[GGA-PBE] CuBF4 [#63], cell parameters taken from NaBF4 (remark: doubtful): average of the 8 shortest interatomic distances from the Cu site = 2.508 Å